Calculations on BaZnW2Te6 (P-1) with r2SCAN meta-GGA yield a mean atomic volume of 30.7 Å^3/atom.

With r2SCAN meta-GGA, we obtain for K₃TlP₂ (Ibam, no. 72) a mean atomic volume of 32.3 Å^3/atom.

With GW (G₀W₀@r2SCAN), we obtain for (NH₄)₂Rb₃Al₄TaF₂₂ (P1, no. 1) a computed E_g of 8.05 eV.

With r2SCAN+U, we obtain for BaCo4F12 (C2/m) a ρ of 4.00 g/cm³ and a decomposition energy ΔE_d (compound minus competing phases) of 57 meV/atom.

Calculations on MnSc2HfSe6 (C2/m) with r2SCAN+rVV10 yield a mean atomic volume of 23.6 Å^3/atom.

With r2SCAN meta-GGA, we obtain for NdCo₃Ga₂ (Cmmm, no. 65) a mean atomic volume of 15.6 Å^3/atom.

Calculations on Cu₃In₃Ga₂P₂S₆ (I4̄2m, no. 121) (light: 638, lifetime: 1, gap: HSE06, bands: semilocal) with HSE06, with r2SCAN's spin-orbit correction yield a computed band gap E_g in the photovoltaic cell of 1.59 eV.

With r2SCAN meta-GGA, we obtain for Sr₃WTe₅ (P2/m, no. 10) a formation energy per atom of -1.37 eV per atom.

Calculations on Zr₃C (R3̄c, no. 167) with r2SCAN meta-GGA yield a total magnetic moment per atom of 0.00 μB/atom.

Calculations on TaVC (P3m1, no. 156) with r2SCAN meta-GGA yield a ρ of 10.92 g/cm³, a decomposition energy ΔE_d (compound minus competing phases) of 58 meV/atom, a cohesive energy per atom of 7.32 eV per atom and a density of states at the Fermi level of 0.30 per eV per atom.

With r2SCAN+U, we obtain for quadruple perovskite CaCu3Fe4O12 (Im-3) a highest magnetic moment on any atom of 3.82 μ_B, a spontaneous magnetization of 0.00 T, an absolute DOS spin polarization at E_F of 0.00 % and a lowest energy among non-FM spin configurations, referenced to FM of -31 meV per magnetic atom.

Calculations on Cu₂P (Fm3̄m, no. 225) with r2SCAN+rVV10 yield a total magnetic moment per atom of 0.00 μB/atom.

Calculations on WMoO4 (Cmmm) with r2SCAN+U yield a formation energy per atom of -2.11 eV per atom.

With r2SCAN meta-GGA, we obtain for YScF₆ (R3̄m, no. 166) a computed E_g^dir of 6.52 eV.

With r2SCAN meta-GGA, we obtain for Sr₃Mo₂Al₃ (Pmm2, no. 25) (remark: the magnetic order is undecided) a total magnetic moment per atom of 0.01 μB/atom.

Calculations on Mn₃Sb₈ (C2/c, no. 15) with r2SCAN meta-GGA yield a formation energy per atom of -0.06 eV per atom.